First-principles data

With r2SCAN meta-GGA, we obtain for ScInO3 [R-3] a formation energy per atom of -2.82 eV atom⁻¹. Calculations on GdNpTe4 [P4mm] with r2SCAN meta-GGA yield a formation energy per atom of -1.31 eV atom⁻¹. Calculations on Ni9Sb2Si [P4/mmm] with r2SCAN meta-GGA yield a formation energy per atom of -0.19 eV atom⁻¹. Calculations on MoI3 (molybdenum triiodide) [P63/mcm] with r²SCAN+U+rVV10 yield a formation energy per atom of -0.47 eV atom⁻¹. As measured, MoI3 (phase not stated) has a formation enthalpy of -113 kJ/mol.